First-principles data

r2SCAN predicts that tetragonal NiO in P4_2/mmc, no. 131 (-2% [100] uniaxial strain) has a lowest zone-center optical phonon frequency (negative if imaginary) of 224.9 cm^-1.

MACE-MPA-0 (machine-learned potential) predicts that trigonal CrAu2ScO4 in P-3m1, no. 164 has a lowest zone-center optical phonon frequency (negative if imaginary) of 59.81 cm^-1.

PET-MAD-S 1.6 (machine-learned potential) gives monoclinic ordered Al1.5Ga0.5O3 in Cm, no. 8 (biaxially strained by -3% in the (010) plane) a lowest zone-center optical phonon frequency (negative if imaginary) of 161.7 cm^-1.

PBEsol gives Mg2CdZn3O6 in R3 (-1.2% uniaxial strain along [0001]) a lowest zone-center optical phonon frequency (negative if imaginary) of 76.48 cm^-1.

PBE predicts that orthorhombic ordered AlSe0.5S0.5 in Pmn2_1, no. 31 (+1% [001] uniaxial strain) has a lowest zone-center optical phonon frequency (negative if imaginary) of 62.73 cm^-1 and a mean clamped-ion dielectric constant of 6.223.

PET-OMat-S (machine-learned potential) predicts that rhombohedral RuZrN2 in R-3m, no. 166 (+2.4% [0001]/[1-100] shear strain) has a lowest zone-center optical phonon frequency (negative if imaginary) of 59.01 cm^-1.

SevenNet-0+D3(BJ) (machine-learned potential) predicts that cubic TaNaO3 (-1.5% [001] uniaxial strain) has a lowest zone-center optical phonon frequency (negative if imaginary) of -70.46 cm^-1.

MACE-MPA-0 (machine-learned potential) predicts that cubic ordered Sc0.75In0.25N in Pm-3m, no. 221 (P = 20 GPa) has a lowest zone-center optical phonon frequency (negative if imaginary) of 173.2 cm^-1.